bare Si(100), with buckled dimers (p(2×2)), etch step SF6(g) → 3 F (each on 1 Si) + SF3 (on 1 Si) (SF6 breaking its S-F bond), 1.18 nm² cell
functional: transition-state theory on RPBE//r2SCAN+rVV10
remark: not checked against measurements
log10 of the gas-surface reaction rate per open site in s⁻¹ at 1 Torr and 25 °C, gas phase as the initial state: -5.4
log10 of the gas-surface reaction rate per open site in s⁻¹ at 1 Torr and 250 °C, gas phase as the initial state: -1.8
log10 of the gas-surface reaction rate per open site in s⁻¹ at 1 Torr and 600 °C, gas phase as the initial state: 0.5